DFT results

When the band of the bend of OH bonded to Si (mixed with the Si-O stretch of OH bonded to Si; the 2nd highest in wavenumber of 3 such; one mode per cell) at the reacting site after the step O-H* + SiPh(OMe)3 → O-SiPh(OMe)2* + MeOH on SiO2(101) (α-cristobalite, 4.9 single silanols/nm²) (lateral cell size 1.6 nm²) is calculated with rev-vdW-DF2 (remark: not checked against measurements; the product may have lower forms), the infrared band strength per cell for out-of-plane polarisation is 110 km/mol.
When the band of the antisymmetric Si-C stretch of C bonded to four Si (mixed with the rock of SiH3 bonded to Si; rock of SiH2 bonded to C and Si; the lower in wavenumber of 2 such; one mode per cell) at the reacting site after the step Si2H6(g) → Si2H5* + H* (at the two atoms of one dimer (bare Si and bare C)) on clean Si(001)-(2×1) surface (lateral cell size 2.4 nm²) is calculated with rev-vdW-DF2 (remark: not checked against measurements; the product may have lower forms; less sure, as it couples to atoms that were held), the infrared band strength per cell for out-of-plane polarisation is 0.0 km/mol.
When the band of the O-H stretch of hydrogen-bonded OH bonded to two Al (one mode per cell) at the reacting site before the step O-H* + Si(nPr)Cl3 → O-Si(nPr)Cl2* + HCl on hydroxylated α-Al2O3(0001) surface with 15.3 bridging OH groups per nm² (lateral cell size 1.4 nm²) is calculated with DFT (PBEsol) (remark: not checked against measurements; rough, from few k-points), the IR intensity per cell summed over both in-plane directions is 700 km/mol.
When the band of the N-H stretch of weakly hydrogen-bonded NH bonded to two Si (mixed with the antisymmetric N-H stretch of weakly hydrogen-bonded NH2 bonded to Hf and Si; one mode per cell) at the reacting site after the step N-H* + Hf(NMe2)4 → N-Hf(NMe2)3* + HNMe2 on β-Si3N4(0001) surface terminated with 6.0 NH2 and 6.0 NH per nm² (lateral cell size 1.5 nm²) is calculated with r²SCAN+rVV10 (remark: not checked against measurements; the product may have lower forms), the infrared band strength per cell for out-of-plane polarisation is 2.7 km/mol.
When the band of the symmetric C-H stretch of CH3 bonded to three Ru (2 modes per cell) at the reacting site before the step AlMe2* → AlMe* + Me* (earlier: AlMe3 monomer dissociates at its bond to Me) on clean Ru(0001) surface (lateral cell size 1.0 nm²) is calculated with DFT (PBEsol) (remark: not checked against measurements; one Me had left the Al atom beforehand, which the equation doesn't show; other bonds also changed, which the equation doesn't show), the infrared band strength per cell for out-of-plane polarisation is 0.2 km/mol.
We ran rev-vdW-DF2 on the band of the N-C stretch of CH3 bonded to N (mixed with the N-C stretch of CH2 bonded to C and N; C-C stretch of CH3 bonded to C; the higher in wavenumber of 2 such; 2 modes per cell) at the reacting site after the step Ge-H* + Hf(NEtMe)4 → Ge-Hf(NEtMe)3* + HNEtMe on Ge(100)-(2×1), with one H on each dimer atom (1.3 nm² cell) (remark: not checked against measurements; the product may have lower forms) and found that its infrared band strength per cell for out-of-plane polarisation is 8.3 km/mol.
When the band of the C-C stretch of CH3 bonded to C (mixed with the rock of CH3 bonded to C; O-C stretch of CH bonded to two C and O; the lower in wavenumber of 2 such; one mode per cell) at the reacting site after the step AlMe2(OiPr) → AlMe(OiPr)* + Me* on clean Mo(110) surface (lateral cell size 1.1 nm²) is calculated with DFT (PBEsol) (remark: not checked against measurements; the product may have lower forms), the infrared band strength per cell for out-of-plane polarisation is 4.2 km/mol.
We ran DFT (PBEsol) on the band of the antisymmetric Zn-O stretch of O bonded to Hf and two Zn (one mode per cell) at the reacting site before the step O-H* + O-HfCl3* → (O)2HfCl2* + HCl (earlier: HfCl4 binds at O-H and loses Cl as HCl) on amorphous InGaZnO4 with 6.9 OH per nm² (1.2 nm² cell) (remark: not checked against measurements; one small patch, and a learned potential made the glass; less sure, as it couples to atoms that were held) and found that its infrared band strength per cell for out-of-plane polarisation is 0.4 km/mol.
When the band of the Hf-Cl stretch of Cl bonded to Hf (one mode per cell) at the reacting site after the step MoCl5 → MoCl4* + Cl* on clean monoclinic HfO2(-111) surface (lateral cell size 1.3 nm²) is calculated with rev-vdW-DF2 (remark: not checked against measurements; the product may have lower forms; less sure, as it couples to atoms that were held), the infrared band strength per cell for out-of-plane polarisation is 15 km/mol.